DFT results

We ran rev-vdW-DF2//r2SCAN+rVV10 on bis(acetylacetonato)dioxomolybdenum adsorbed on bare Cu(111) (1.48 nm² cell) (remark: this method missed its lab check on desorption) and found that its adsorption energy for molecular (undissociated) adsorption, negative if favourable is -1.37 eV. When the reaction O-H* + Hf(NO3)4 → O-Hf(NO3)3* + HNO3 at a full inhibitor layer of butanethiol (bound by BuSH + OH* → C4H9S* + H2O; 3.3 per nm²), less one molecule per cell, on amorphous HfO₂ surface with an OH density of 6.7 nm⁻² (A = 1.19 nm² per cell) is calculated with r2SCAN+rVV10 (remark: not checked against measurements; a higher saddle may lie on the way; an unconfirmed saddle; one patch of a glass that a learned potential made), the ΔE‡ relative to the separated reactants is -1.30 eV, the activation energy from the adsorbed state is 0.44 eV and the shift of the transition-state energy by the inhibitor, inhibited less uninhibited surface, each at its best site is 0.27 eV. When MoCl5 adsorbed on a full inhibitor layer of (dimethylamino)trimethylsilane (bound by SiMe3(NMe2) → SiC5H14N* + ½ H2; 1.9 per nm²), less one molecule per cell, on bare Ir(111) (1.59 nm² cell) is calculated with transition-state theory on optB88-vdW//r2SCAN+rVV10 (remark: not checked against measurements; with estimated vibrations), the Arrhenius activation energy for molecular desorption (400 °C) is 3.59 eV, the log10 of the molecular desorption rate constant in s⁻¹ at 250 °C is -15.5, the log10 of the molecular desorption rate constant in s⁻¹ at 400 °C is -7.8 and the log10 of the molecular desorption rate constant in s⁻¹ at 550 °C is -2.9. When HfCl4 adsorbed on a full inhibitor layer of butanethiol (bound by BuSH → C4H9S* + ½ H2; 5.7 per nm²) on Ru(0001) with O adatoms occupying 25% of the hcp hollow sites in a (2×2) array (A = 1.76 nm² per cell) is calculated with optB88-vdW//r2SCAN+rVV10 (remark: not checked against measurements), the adsorption energy for molecular (undissociated) adsorption, negative if favourable is -0.45 eV. When the reaction N-H* + HfCl4 → N-HfCl3* + HCl at a full inhibitor layer of (3-aminopropyl)triethoxysilane (bound by APTES → SiC9H22NO3* + H*; 1.7 per nm²), less one molecule per cell, on a-Si₃N₄ surface bearing 4.3 NH₂ groups and 4.3 NH groups per nm² (A = 1.16 nm² per cell) is calculated with r2SCAN+rVV10 (remark: not checked against measurements; its edge-sharing tetrahedra may be unusually reactive; one patch of a glass that a learned potential made; the slab has a lower form), the ΔE, separated reactants → adsorbed products is -1.64 eV. We ran transition-state theory on optB88-vdW//r2SCAN+rVV10 on (cyclopentadienyl)tris(dimethylamido)hafnium adsorbed on (110) face of silicon in which every outermost atom carries one hydrogen atom (1.25 nm² supercell, gas pressure 10 Pa) (remark: not checked against measurements) and found that its lg θeq for molecular adsorption at 250 °C, with no reactions considered is -8.0. We ran r2SCAN+rVV10 on H2 adsorbed on methylated amorphous SiO2 (a model of SiOCH), with 2.8 Si-CH3 and 1.4 OH per nm², carrying the product of O-H* + Mo(PhEt)2 → O-Mo(PhEt)(PhEt·H)* (A = 1.45 nm² per cell) (remark: one patch of a glass that a learned potential made; the precursor's own reaction is doubtful; the slab may have a lower form) and found that its change in surface dipole moment per simulation cell upon adsorption (positive when its positive end faces outward) is -0.02 e Å, its ZPE correction to E_ads is 0.06 eV and its harmonic-limit adsorption entropy at 250 °C, 1 bar is -75 J/(mol K). We ran transition-state theory on optB88-vdW//r2SCAN+rVV10 on the reaction MoO2Cl2 → MoO2Cl* + Cl* at a full inhibitor layer of tris(dimethylamino)(methyl)silane (bound by SiMe(NMe2)3 → SiC5H15N2* + C2H6N*; 1.3 per nm²), less one molecule per cell, on clean molybdenum (110) surface (1.54 nm² supercell, gas pressure 10 Pa) (remark: not checked against measurements; an upper limit; with estimated vibrations) and found that its log10 of the reaction probability per impingement at T = 400 °C is 0.0.